{"formula": "ZnGaAsS", "sg": "R3m", "xc": "r2SCANh, of the electrons alone, at long wavelengths", "double refraction": 0.112, "index of refraction": 2.738}
{"formula": "TlGdMo2O8", "sg": "Pbcn", "xc": "HSE06, on the structure from r2SCAN+U, of the electrons alone, at long wavelengths", "double refraction": 0.039, "index of refraction": 1.914}
{"formula": "InGa2N3", "sg": "Cmc21", "xc": "r²SCAN", "elastic shear modulus [GPa]": 90, "E [GPa]": 232}
{"formula": "Au1 Cu1 S1", "sg": "Pbcm, #57", "case": "temperature: 100", "xc": "Boltzmann equation in r2SCAN", "directionally averaged lattice thermal conductivity κL at 100 K from the r2SCAN phonon BTE [W/mK]": 2.31, "lowest principal lattice thermal conductivity at 100 K from the phonon Boltzmann equation with r2SCAN force constants [W/mK]": 0.81, "ratio of maximum to minimum directional lattice thermal conductivity at 100 K from the Boltzmann transport equation with the r2SCAN functional": 5.32, "average frequency-normalised phonon linewidth at 100 K (Boltzmann transport, r2SCAN) [%]": 2.94, "relative coherence contribution to the lattice thermal conductivity at 100 K (BTE, r2SCAN) [%]": 3.62}
{"formula": "Mo1 N2 Pr1", "sg": "Pnma, #62", "xc": "r2SCAN, harmonic", "lowest zone-center optical phonon frequency from r2SCAN (imaginary modes shown as negative) [1/cm]": 51, "maximum Γ-point phonon frequency ω_max (r²SCAN, no non-analytic term correction) [1/cm]": 645, "lowest r2SCAN phonon frequency at zone-boundary points q = G/2 (negative if imaginary) [1/cm]": 34, "wavenumber of the largest imaginary mode at the r²SCAN level (written as negative, 0 if absent) [1/cm]": 0, "upper limit of the r2SCAN phonon spectrum [1/cm]": 646, "r²SCAN mean phonon frequency [1/cm]": 328}
{"formula": "Cu1 In5 S4 Se4", "sg": "P-42m, #111", "experimental value": "Cu1 In5 S4 Se4 (phase not stated): band gap 1.3 eV (film, spray-pyrolysed)", "xc": "DD-r2SCANH with spin-orbit coupling", "calculated band gap [eV]": 1.37}
{"formula": "Al2 In1 P3", "sg": "Imm2, #44", "case": "(100) face", "xc": "r²SCAN", "surface energy per unit area [J m-2]": 0.91}
{"formula": "Zr4NiCu", "sg": "I422", "case": "(301) surface, no spin", "xc": "r²SCAN", "electron work function [eV]": 3.57}
{"formula": "Al1 C1 Ti3", "sg": "Pm-3m, #221", "case": "(310) face", "xc": "r²SCAN", "surface energy per unit area [J m-2]": 2.51}
{"formula": "Bi5 Cs1 S8", "sg": "C2/m, #12", "xc": "r2SCAN+rVV10", "volume per atom [Å^3/atom]": 28.6}
{"formula": "Ag1 Dy1 O2", "sg": "R-3m, #166", "xc": "r²SCAN", "κL along a at 300 K (BTE, r2SCAN) [W/mK]": 11.39, "κL along b at 300 K (r2SCAN, phonon BTE) [W/mK]": 11.39, "c-axis lattice thermal conductivity at 300 K from the Boltzmann transport equation with r2SCAN [W/mK]": 13.08, "phonon mean free path at 50% cumulative lattice thermal conductivity at 300 K (BTE, r2SCAN) [nm]": 49.1, "isotope-pure κph at T = 300 K, averaged over directions (BTE, r2SCAN) [W/mK]": 12.04, "proportion of heat-carrying phonon scattering due to four-phonon interactions in an r2SCAN BTE calculation at 300 K [%]": 26.3}
{"formula": "Er5 Ir2 O12", "sg": "C2/m, #12", "xc": "r²SCAN", "ρ_calc [g/cm3]": 9.63, "energy relative to competing phases [meV per atom]": 18, "Fermi-level density of states [per eV per atom]": 0.24}
{"formula": "Co8 Cu1 Zr3", "sg": "R3m, #160", "case": "wavelength: 633, thickness: 10", "xc": "r²SCAN", "b* component in CIE L*a*b* color space": 0.0, "C* value in CIELAB colour space": 1, "integrated solar absorptance A_sol of an optically flat surface [%]": 38, "daylight transmittance at a film thickness of 10 nm [%]": 18, "width of the hyperbolic energy window [eV]": 0.00, "reflectivity difference ΔR between polarisations at λ = 633 nm [points]": 1}
{"formula": "Al4 Sb2 Se1 Sn1", "sg": "I-42m, #121", "xc": "r2SCAN+rVV10", "maximum directional lattice thermal conductivity at 300 K from the Boltzmann transport equation with r2SCAN [W/mK]": 21.36}
{"formula": "Bi2 O1 S2", "sg": "P4/nmm, #129", "xc": "perturbation theory (r2SCAN)", "electronic relative permittivity εel provided to AMSET": 13.5}
{"formula": "N1 V8", "sg": "P4_2/mnm, #136", "xc": "anisotropic Eliashberg theory in r2SCAN", "superconducting transition temperature from anisotropic Eliashberg theory in r2SCAN, including any correction for spin-orbit coupling [K]": 4.7}